Q: What does HSE12 give for the Mg-Sc-Fe compound MgSc$_2$Fe in P4/mmm ((001) in-plane biaxial strain of -2%)?
A: The lowest ω$_{opt}$(Γ) (< 0 if imaginary) is 174.6 cm⁻¹.

Task: estimate the DFT-r2SCAN result for the titanium tungsten nickel silicide TiWNiSi$_3$ in Amm2.
Answer: E$_{form}$ -0.3 eV per atom

Q: What does WC give for Zr4NbN5 in R-3m (remark: doubtful: it includes the strain energy of another functional's geometry)?
A: The E$_{form}$ is -1.8 eV per atom.

Task: estimate the r2SCAN+D3(BJ) result for C$_{16}$H$_6$N$_4$O$_4$ in P2$_1$ (at a pressure of 4.5 GPa).
Answer: lowest ω$_{opt}$(Γ) (< 0 if imaginary) 44.47 cm⁻¹